With RPBE//rev-vdW-DF2, we obtain for NH2N adsorbed on Ru(10-15) (remark: the same calculation in rev-vdW-DF2 missed its lab check) a formation energy relative to NH3(g) and H2(g) of 1.50 eV.